First-principles data

With MACE-MPA-0 (machine-learned potential), we obtain for Cd6S5Se (space group P3m1, No. 156) a formation energy of -0.64 eV/atom.
Calculations on ordered Ge0.7Si0.3 (space group R3m, No. 160) (uniaxial [11-20] strain of -3%) with GGA-PBEsol yield an energy relative to the unstrained cell of 8.887 meV/atom and a uniaxial stress, positive in tension of -4.337 GPa.
With GGA-PBE, we obtain for MoVN2 (space group R-3m, No. 166) (remark: doubtful) a density of states within about 0.2 eV of the Fermi level of 0.848 states/eV per atom and a mean Fermi velocity of 3.932 10⁵ m/s.
Calculations on MnSe (space group P63/mmc) (on the lattice of MnTe) with GGA-PBE yield a density of states at the Fermi level of 0.766 states/eV per atom, a mean Fermi velocity of 3.089 10⁵ m/s, a spin polarisation near the Fermi level of 28.91 % and a largest spin moment on one atom of 4.209 μB.